DFT results

Formula  Space group  Case  Theory  Result
Mo3S2Se4  -  neutral selenium monovacancy (VSe) (site 1 of 4) in a sheet, 27-atom cell  HISS  calculated maximum gap around the Fermi energy 1.708 eV; calculated occupied-unoccupied gap 1.708 eV
KLi2AsBr6  R-3, #148  (11-20) face, 13.4 Å film  HSE06  valence band maximum below the vacuum level 7.3 eV
ordered LiBiSe0.75S0.25  Cm, #8  -  PBEsol  formation energy -0.7 eV/atom
Sr2In  I4/mmm, #139  neutral strontium monovacancy (VSr), 27-atom cell, In-rich  PET-MAD-S 1.6 (machine-learned potential)  formation energy E_f 1.1 eV
Fe4NiAl5  P4/mmm  -  BEEF-vdW  density of states N(E) averaged over approximately EF ± 0.2 eV 1.106 states/eV per atom; spin polarization ratio near the Fermi energy -14.59 %; largest single-site spin moment (m_max) 0.352 μB
CaCr2Se4  P2/m, #10  neutral selenium monovacancy (VSe) (3-fold site), 28-atom cell  B3PW91  calculated occupied-unoccupied gap 1.033 eV; cell spin magnetic moment 26 μB; largest single-site spin moment (m_max) 3.622 μB
Cu3Al  Immm, #71  -  r2SCAN  cell volume per atom 12 Å³ per atom
Ba2MnAs2O8  P-1, #2  neutral oxygen monovacancy (VO) (site 2 of 4), 26-atom cell  PBEsol  cell spin magnetic moment 10 μB; largest single-site spin moment (m_max) 4.134 μB
GaAl2As3  P3m1, #156  silicon on the arsenic site (SiAs) (next to 1 Al and 3 Ga), 1 in 12  PBEsol  calculated maximum gap around the Fermi energy 0.980 eV; calculated occupied-unoccupied gap 0.000 eV
Pd3Au3Cu2  Immm, #71  (100) face, 3.9 Å film  HSE12  density of states N(E) averaged over approximately EF ± 0.2 eV 0.242 states/eV per atom
Pd2Au3CuSn6  C2/m, #12  (110) face, 8.2 Å film  r2SCAN  density of states N(E) averaged over approximately EF ± 0.2 eV 0.465 states/eV per atom
Zr3W3Al2C4  P3m1  Ti substituting for Zr (site 2 of 3), 1 in 12  HSE03  density of states N(E) averaged over approximately EF ± 0.4 eV 0.354 states/eV per atom